compound & symmetry & system & theory & volume per atom [A^3/atom] \\
\hline
Mg3ZnO4 & P4/mmm & -1.6% isotropic strain within the (001) plane & GGA-PBEsol & 9 \\